DFT results

tantalum(110) deposited on magnesium fluoride (100) (rutile structure) by r²SCAN+rVV10 (remark: this method failed a lab check: a work of adhesion's change between two substrates) => work of separation (WoS) 0.72 J/m2, work of adhesion Wad (at most 2γ_metal) 0.72 J/m2, contact angle 139 degrees
LiGa(100) [Fd-3m] deposited on iron diarsenide (101) [Pnnm] by r²SCAN+rVV10 => smallest cross-interface atomic separation 2.52 Å, interface dipole potential step ΔV -1.23 eV
β-(AlxGa1−x)2O3 (x = 0.125)/β-Ga2O3 heterojunction, pseudomorphic on β-Al0.25Ga1.75O3(−201) by a dielectric-dependent hybrid + spin-orbit coupling (remark: this method failed a lab check: barrier for holes) => VBO (β-Al0.25Ga1.75O3 relative to β-Ga2O3) 0.004 eV
dinickel silicide/germanium(111) Schottky contact by r2SCAN => areal energy density of the interface 1.04 J/m2
amorphous hafnium silicate covered by PtSi3 by r2SCAN (remark: a learned potential made the glass) => vacuum work function of the electrode cleaved from the insulator 4.660 eV, rigid work of separation 1.199 J/m2
CuZn on AlN(0001) by r2SCAN => areal energy density of the interface 2.27 J/m2
interstitial H at the In0.5Ga0.5P/GaAs(001) interface, 1.56×10¹⁴/cm² by r2SCAN => dopant energy at the interface relative to that in bulk GaAs -0.21 eV, dopant energy at the interface relative to that in bulk In0.5Ga0.5P 0.05 eV, site-energy difference ΔE (In0.5Ga0.5P interior − GaAs interior) -0.26 eV, shift of the VBO and CBO (In0.5Ga0.5P − GaAs) 0.02 eV
PdIn on Ga2AsSb(110) by r2SCAN => areal energy density of the interface 0.53 J/m2